At the PBEsol, with HSE06's band energies level, chalcopyrite BeGeP2 shows a weighted hole mobility, the mobility times the density-of-states mass to the power 3/2 of 200 cm²/(V s) and a hole mobility in the basal plane, where the crystal is tetragonal, trigonal or hexagonal of 430 cm²/(V s). According to PBEsol, with HSE06's band energies, CdMgSi2P4 (I-4, no. 82) has a weighted hole mobility, the mobility times the density-of-states mass to the power 3/2 of 74 cm²/(V s) and a hole mobility in the basal plane, where the crystal is tetragonal, trigonal or hexagonal of 140 cm²/(V s). According to PBEsol, with HSE06's band energies, SnZn2S4 (I-42m, no. 121) has a weighted hole mobility, the mobility times the density-of-states mass to the power 3/2 of 43 cm²/(V s) and a hole mobility in the basal plane, where the crystal is tetragonal, trigonal or hexagonal of 25 cm²/(V s). At the PBEsol, with HSE06's band energies level, Ag4HfTe4 (I-42m) shows a weighted hole mobility, the mobility times the density-of-states mass to the power 3/2 of 120 cm²/(V s) and a hole mobility in the basal plane, where the crystal is tetragonal, trigonal or hexagonal of 110 cm²/(V s). According to PBEsol, with HSE06's band energies, BeAg2GeS4 (I-4, no. 82) has a weighted hole mobility, the mobility times the density-of-states mass to the power 3/2 of 49 cm²/(V s) and a hole mobility in the basal plane, where the crystal is tetragonal, trigonal or hexagonal of 15 cm²/(V s). According to PBEsol, with HSE06's band energies, chalcopyrite-type ZnGeP2 has a weighted hole mobility, the mobility times the density-of-states mass to the power 3/2 of 160 cm²/(V s) and a hole mobility in the basal plane, where the crystal is tetragonal, trigonal or hexagonal of 440 cm²/(V s). At the PBEsol, with HSE06's band energies level, Rb2TiTeO6 (R3) shows a weighted hole mobility, the mobility times the density-of-states mass to the power 3/2 of 14 cm²/(V s) and a hole mobility in the basal plane, where the crystal is tetragonal, trigonal or hexagonal of 0.0 cm²/(V s). According to PBEsol, with HSE06's band energies, SnMg2SiN4 (I-42m, no. 121) has a weighted hole mobility, the mobility times the density-of-states mass to the power 3/2 of 200 cm²/(V s) and a hole mobility in the basal plane, where the crystal is tetragonal, trigonal or hexagonal of 35 cm²/(V s).